r2SCAN with HSE06 band edges run on ZnSc2S4 (space group Fd-3m), interstitial Sc (remark: further charges may be stable) finished: trap level Et − Ev (3+/2+) = 1.13 eV, trap depth Ec − Et (3+/2+) = 0.44 eV, trap level Et − Ev (2+/+) = 1.32 eV, trap depth Ec − Et (2+/+) = 0.25 eV
r2SCAN+rVV10 with HSE06 band edges run on cristobalite-like germanium(IV) selenide (space group I-42d, tetragonal), Ga substituting for Ge finished: trap level Et − Ev (0/-) = 0.41 eV, trap depth Ec − Et (0/-) = 1.96 eV
DFT-HSE06 run on HfZrO4 (hafnium zirconate) (space group Pc, monoclinic), La–vacancy defect pair (La_Hf–V_O), an ordered alloy finished: trap level Et − Ev (2+/+) = 0.46 eV, trap depth Ec − Et (2+/+) = 5.12 eV, trap level Et − Ev (+/0) = 3.91 eV, trap depth Ec − Et (+/0) = 1.67 eV, trap level Et − Ev (0/-) = 4.52 eV, trap depth Ec − Et (0/-) = 1.06 eV
DFT-r2SCAN run on bixbyite In2O3 (space group Ia-3), F on O's site next to a vacancy of In (remark: the host may rearrange around F_O–v_In(+2); the host may rearrange around F_O–v_In(+1)) finished: trap level Et − Ev (2+/+) = -0.03 eV
DFT-HSE06 run on Ti2SnO6 (space group P-31m, trigonal), Sn vacancy (remark: further charges may be stable) finished: trap level Et − Ev (2+/+) = 0.36 eV, trap depth Ec − Et (2+/+) = 3.12 eV, trap level Et − Ev (+/0) = 1.13 eV, trap depth Ec − Et (+/0) = 2.34 eV, trap level Et − Ev (0/4-) = 1.39 eV, trap depth Ec − Et (0/4-) = 2.09 eV
DFT-HSE06 run on cubic zinc(II) sulfide, Cl–vacancy defect pair (Cl_S–V_S) (remark: the host may rearrange around Cl_S–v_S(0)) finished: trap level Et − Ev (+/0) = 2.57 eV, trap depth Ec − Et (+/0) = 0.81 eV
r2SCAN+rVV10 with HSE06 band edges run on α-platinic oxide (space group P63mc, hexagonal), O vacancy, site 2a at 0 0 0.11 finished: trap level Et − Ev (0/-) = 2.29 eV, trap depth Ec − Et (0/-) = 0.75 eV, trap level Et − Ev (-/2-) = 2.90 eV, trap depth Ec − Et (-/2-) = 0.15 eV
DFT-r2SCAN run on rutile tin(IV) oxide (space group P42/mnm, tetragonal), In–Zn defect pair (In_Sn–Zn_Sn) finished: trap level Et − Ev (2-/3-) = 1.19 eV
DFT-r2SCAN run on α-quartz silicon(IV) oxide, B–B defect pair (B_Si–B_Si) (remark: the host may rearrange around B_Si–B_Si(0)) finished: trap level Et − Ev (0/-) = 2.22 eV
DFT-r2SCAN run on AlN (aluminium nitride), Hf–Si defect pair (Hf_Al–Si_Al) finished: trap level Et − Ev (2+/+) = 3.75 eV, trap level Et − Ev (+/0) = 4.08 eV, trap level Et − Ev (0/-) = 4.35 eV
r2SCAN with HSE06 band edges run on Li2O2 (dilithium peroxide) (space group C2/m, monoclinic), Cl substituting for O finished: trap level Et − Ev (+/0) = 1.11 eV, trap depth Ec − Et (+/0) = 3.79 eV, trap level Et − Ev (0/-) = 2.63 eV, trap depth Ec − Et (0/-) = 2.27 eV
DFT-HSE06 run on BaCa(CO3)2 (barium calcium carbonate) (space group P321, trigonal), O vacancy, site 6g at 0.19 0.51 0.64 (remark: further charges may be stable) finished: trap level Et − Ev (2+/+) = 1.78 eV, trap depth Ec − Et (2+/+) = 4.32 eV, trap level Et − Ev (+/0) = 2.44 eV, trap depth Ec − Et (+/0) = 3.66 eV
DFT-HSE06 run on CdZn4Se5 (space group R3m, rhombohedral), Se vacancy, site 3a at 0 0 0.64 finished: trap level Et − Ev (2+/0) = 0.40 eV, trap depth Ec − Et (2+/0) = 1.50 eV
r2SCAN with HSE06 band edges run on 21R-carborundum, interstitial Li finished: trap level Et − Ev (+/0) = 2.67 eV, trap depth Ec − Et (+/0) = 0.07 eV
DFT-HSE06 run on CdZn4Se4S (space group Imm2, orthorhombic), Cd vacancy (remark: further charges may be stable) finished: trap level Et − Ev (2+/0) = 0.41 eV, trap depth Ec − Et (2+/0) = 1.89 eV, trap level Et − Ev (0/2-) = 0.79 eV, trap depth Ec − Et (0/2-) = 1.51 eV
DFT-HSE06 run on CuZn2GaS4 (space group I-42m), Ga vacancy finished: trap level Et − Ev (0/-) = 1.05 eV, trap depth Ec − Et (0/-) = 1.58 eV, trap level Et − Ev (-/2-) = 1.13 eV, trap depth Ec − Et (-/2-) = 1.50 eV, trap level Et − Ev (2-/3-) = 1.59 eV, trap depth Ec − Et (2-/3-) = 1.04 eV
DFT-HSE06 run on La3ONS2 (space group C2/m, monoclinic), Zr substituting for La, site 4i at 0.39 0 0.05 finished: trap level Et − Ev (+/0) = 2.88 eV, trap depth Ec − Et (+/0) = 0.04 eV
r2SCAN with HSE06 band edges run on Bi6Ti3TeO18 (space group P1, triclinic), Te vacancy finished: trap level Et − Ev (-/2-) = 1.39 eV, trap depth Ec − Et (-/2-) = 2.36 eV, trap level Et − Ev (2-/6-) = 1.61 eV, trap depth Ec − Et (2-/6-) = 2.13 eV
DD-RSH-CAM run on Na2HfSi2O7 (space group P-1, triclinic), Nb substituting for Hf finished: trap level Et − Ev (+/0) = 5.01 eV, trap depth Ec − Et (+/0) = 3.79 eV, trap level Et − Ev (0/-) = 6.64 eV, trap depth Ec − Et (0/-) = 2.15 eV
r2SCAN+rVV10 with HSE06 band edges run on Mg2SnSiAs4 (space group I-4, tetragonal), antisite Sn on the Mg sublattice, site 2a at 0 0 0 finished: trap level Et − Ev (2+/+) = 1.21 eV, trap depth Ec − Et (2+/+) = 0.69 eV, trap level Et − Ev (+/0) = 1.35 eV, trap depth Ec − Et (+/0) = 0.54 eV, trap level Et − Ev (0/2-) = 1.86 eV, trap depth Ec − Et (0/2-) = 0.03 eV
PBE0 run on wurtzite beryllium monoxide (space group P63mc, hexagonal), vacancy–H defect pair (V_O–H_i) (remark: the atom fills the vacancy) finished: trap level Et − Ev (3+/+) = 1.94 eV, trap level Et − Ev (+/-) = 7.46 eV
r2SCAN+rVV10 with HSE06 band edges run on altaite (lead monotelluride), Pb vacancy (remark: further charges may be stable) finished: trap level Et − Ev (2+/2-) = 0.08 eV, trap depth Ec − Et (2+/2-) = 1.06 eV
r2SCAN+rVV10 with HSE06 band edges run on C12H18Br4 (space group Cc), S on Br's site, site 4a at 0.29 0.46 0.64 finished: trap level Et − Ev (+/0) = 0.03 eV, trap depth Ec − Et (+/0) = 5.33 eV, trap level Et − Ev (0/-) = 2.78 eV, trap depth Ec − Et (0/-) = 2.57 eV
r2SCAN+rVV10 with HSE06 band edges run on Si2Se (space group Cmcm, orthorhombic), Br substituting for Se finished: trap level Et − Ev (+/0) = 0.32 eV, trap depth Ec − Et (+/0) = 0.18 eV
PBE0 run on cubic scandium(III) oxide (space group Ia-3, cubic), Si–Si defect pair (Si_Sc–Si_Sc) (remark: the host may rearrange around Si_Sc–Si_Sc(+4)) finished: trap level Et − Ev (4+/3+) = 0.81 eV
DFT-HSE06 run on Au3NbTe4 (space group P-43m, cubic), Hf substituting for Nb finished: trap level Et − Ev (0/-) = 0.05 eV, trap depth Ec − Et (0/-) = 1.52 eV
DFT-HSE06 run on Cs2ZrF6 (caesium hexafluorozirconate) (space group P-3m1, trigonal), interstitial H finished: trap level Et − Ev (+/-) = 6.34 eV, trap depth Ec − Et (+/-) = 2.87 eV
r2SCAN with HSE06 band edges run on Ag3AuSeS (space group I213, cubic), interstitial H finished: trap level Et − Ev (+/0) = 1.00 eV, trap depth Ec − Et (+/0) = 0.01 eV
r2SCAN+rVV10 with HSE06 band edges run on GeSb2Te4 (GST-124) (space group R3m, rhombohedral), Sn substituting for Sb, site 3a at 0 0 0.57 finished: trap level Et − Ev (0/-) = 0.00 eV, trap depth Ec − Et (0/-) = 0.40 eV
PBE0 run on m-zirconium oxide, Ge–N defect pair (Ge_Zr–N_O) (remark: Ge_Zr–N_O(+5) has rearranged away from the named sites) finished: trap level Et − Ev (5+/4+) = 1.16 eV
DFT-HSE06 run on Ruddlesden-Popper dibarium stannate (space group I4/mmm, tetragonal), Ba vacancy finished: trap level Et − Ev (2+/-) = 0.58 eV, trap depth Ec − Et (2+/-) = 3.79 eV, trap level Et − Ev (-/2-) = 0.97 eV, trap depth Ec − Et (-/2-) = 3.40 eV
PBE0 run on InGaZnO4 (indium gallium zinc oxide) (space group P2/m, monoclinic), N–W defect pair (N_O–W_In), an ordered alloy (remark: N_O–W_In(+7) has rearranged away from the named sites; N_O–W_In(+7) may not be converged; N_O–W_In(+5) is lower with its parts further apart; the host may rearrange around N_O–W_In(+5); N_O–W_In(+5) may not be converged) finished: trap level Et − Ev (7+/5+) = 0.75 eV